crystal, symmetry, system, theory, result
BaHgSe2, Amm2, "+2% uniaxial strain along [100], other dimensions held", r2SCAN meta-GGA, "lowest ω_opt(Γ) (< 0 if imaginary) 23.94 cm-1; orientationally averaged electronic relative permittivity ε_r,∞ 6.651; isotropically averaged refractive index n(λ → ∞) 2.579"
Al5As4Sb, I-4, -0.8% uniaxial strain along [001], r2SCAN meta-GGA, lowest ω_opt(Γ) (< 0 if imaginary) 105.5 cm-1; direction-averaged lattice contribution to the thermal conductivity at 300 K 50.13 W m-1 K-1; lattice thermal conductivity perpendicular to the c axis at 300 K 50.64 W m-1 K-1; lattice thermal conductivity in the c direction at 300 K 49.10 W m-1 K-1; mean κ_lat of the monoisotopic crystal at T = 300 K 50.81 W m-1 K-1
GdFe₂, "F-43m, #216", -, GGA-PBEsol, lowest ω_opt(Γ) (< 0 if imaginary) 134.4 cm-1
SrCaMgPAs, "Cmc2₁, #36", at 1 GPa, r2SCAN meta-GGA, lowest ω_opt(Γ) (< 0 if imaginary) 83.53 cm-1
CdBe3STe3, R3m, -, PET-MAD-S 1.6 (machine-learned potential), lowest ω_opt(Γ) (< 0 if imaginary) 70.55 cm-1
Ni8Sn, I4/mmm, +1.5% biaxial strain in the (001) plane, r2SCAN meta-GGA, lowest ω_opt(Γ) (< 0 if imaginary) 127.6 cm-1
RbNaZrF₆, "P312, #149", -, r2SCAN meta-GGA, "lowest ω_opt(Γ) (< 0 if imaginary) 60.02 cm-1; orientationally averaged electronic relative permittivity ε_r,∞ 1.867; isotropically averaged refractive index n(λ → ∞) 1.367; birefringence (n_e − n_o) -0.014"
HgPbCl₆, "R-3, #148", -, r2SCAN meta-GGA, lowest ω_opt(Γ) (< 0 if imaginary) 42.07 cm-1